formula	space group	theory	result
LaMg6In6	Immm	DFT-r2SCAN	resistivity–mean free path product along the worst axis 25.0 ×10⁻¹⁶ Ω m²
Nb2VFe5B2	P4/mbm, #127	DFT-r2SCAN	resistivity–mean free path product along the worst axis 58.5 ×10⁻¹⁶ Ω m²; spin polarization P of the electric current 3 %
V2PdPt	P4/mmm, #123	DFT-r2SCAN	resistivity–mean free path product along the worst axis 10.4 ×10⁻¹⁶ Ω m²
Ba8Pd2Pt3	C2/m	DFT-r2SCAN	resistivity–mean free path product along the worst axis 76.3 ×10⁻¹⁶ Ω m²
LaCu2Zn5	Immm, #71	DFT-r2SCAN	resistivity–mean free path product along the worst axis 16.9 ×10⁻¹⁶ Ω m²
Sr2RhIr3Ga4	P-4m2, #115	DFT-r2SCAN	resistivity–mean free path product along the worst axis 45.1 ×10⁻¹⁶ Ω m²
TiNb2Ga2	P4/mbm, #127	DFT-r2SCAN	resistivity–mean free path product along the worst axis 19.4 ×10⁻¹⁶ Ω m²
Ag3GeF8	C222, #21	DFT-r2SCAN	resistivity–mean free path product along the worst axis 607 ×10⁻¹⁶ Ω m²; spin polarization P of the electric current -99 %
Mg5Ag2In4	Pbam	DFT-r2SCAN	resistivity–mean free path product along the worst axis 18.0 ×10⁻¹⁶ Ω m²
Y3RhAu2Zn3	P-62m	DFT-r2SCAN	resistivity–mean free path product along the worst axis 18.3 ×10⁻¹⁶ Ω m²
WMoPt3	C2/m, #12	DFT-r2SCAN	resistivity–mean free path product along the worst axis 21.4 ×10⁻¹⁶ Ω m²
La2Mg3Pd2	C2/m, #12	DFT-r2SCAN	resistivity–mean free path product along the worst axis 32.6 ×10⁻¹⁶ Ω m²
Sc6CuIn5	Cmmm	DFT-r2SCAN	resistivity–mean free path product along the worst axis 27.8 ×10⁻¹⁶ Ω m²
MgMo4Ir5	P4/mmm, #123	DFT-r2SCAN	resistivity–mean free path product along the worst axis 14.4 ×10⁻¹⁶ Ω m²
Ca2ScZrAs4	P2/m, #10	DFT-r2SCAN	resistivity–mean free path product along the worst axis 52.7 ×10⁻¹⁶ Ω m²
CaY2SnC	P4/mmm, #123	DFT-r2SCAN	resistivity–mean free path product along the worst axis 112 ×10⁻¹⁶ Ω m²